DFT results

According to DFT (PBE), cubic PbTiO3 (Pm-3m) (started as Pmmm) (remark: doubtful: it includes the strain energy of another functional's geometry) has an energy relative to the Pm-3m structure of -0.01 meV/atom.
According to r2SCAN+D3(BJ), Sb (Pm-3m) (started as P21/m) (remark: doubtful: it includes the strain energy of another functional's geometry) has an energy relative to the Pm-3m structure of -15.57 meV/atom.